bare tetragonal SrTiO3(001), TiO2-ended, ordered monolayer of the thiol C10H5F17S (R-SH → RS* + H*, R = 1H,1H,2H,2H-perfluorodecyl, H* on a surface anion) by BEEF-vdW on rev-vdW-DF2 geometries (remark: this kind of calculation missed its lab check) → most stable coverage by energy per molecule (among 1.65, 2.2 and 3.3) 1.65 molecules/nm²